CsRbMg3SiAs4 (P2) by DFT (PBEsol) -> mean atomic volume 27.0 Å³ per atom
tetragonal Cd5OTe4 (I-4m2) by DFT-LDA -> CBM effective mass 0.04 m_0
tetragonal Ba2Ca6ZnAg3 (I4mm) by DFT (PBEsol) -> mean atomic volume 31.7 Å³ per atom
Ti4Te3Se (C2) by r2SCAN meta-GGA -> crystal density 6.702 g/cm3, mean NN distance 2.708 Å, unit cell dimension a 5.086 Å, unit cell dimension b 12.52 Å, unit-cell edge length c 5.083 Å, β angle of the conventional unit cell 90.03 degrees
cubic Co3PdMn4 (Im-3m), fixed Co3NiMn4 cell by r2SCAN+rVV10 -> net magnetization 2.14 μB per atom
PbGeSi (P-1) by DFT (PBEsol) -> mean atomic volume 26.8 Å³ per atom
MgCd2Be2Te5 (I-4m2) by PET-MAD-S 1.6 (machine-learned potential) -> B0 44 GPa
full-Heusler Co2FeSi, -2.4% [001] uniaxial strain by OFR2 -> computed Eg 0.00 eV